First-principles data

| Compound | Space group | Method | Formation energy [eV/atom] | experimental value |
|---|---|---|---|---|
| Ca3Cu3Ga8 | Immm, orthorhombic | r²SCAN+rVV10 | -0.4 | - |
| HgGeTe | Pnma, orthorhombic | r²SCAN+rVV10 | 0.0 | - |
| SiTe | Fmmm | r²SCAN+D4 | 0.0 | - |
| DyTl3 | Pm-3m, cubic | r²SCAN | -0.3 | formation enthalpy = -0.3534 eV/atom (AuCu3 type, 298 K, DTA) |
| double perovskite Ca3TeO6 | - | HSEsol | -2.5 | - |
| Sc2NH | P3m1 | GGA-PBEsol | -1.3 | - |
| Bi5Fe2O12 | C2/m | r²SCAN | -1.3 | - |
| Ag3Sn2Ge3P6 | I-43m | r²SCAN+rVV10 | -0.1 | - |